Calculated properties

formula & symmetry & method & remark & formation energy referenced to the R3 phases of HfZrTiS$_6$ and HfZrTiTe$_6$ [meV/atom] \\
\hline
HfZrTiTe3S3 & P1 & r²SCAN+rVV10 & doubtful: it includes the strain energy of another functional's geometry & 14.15 \\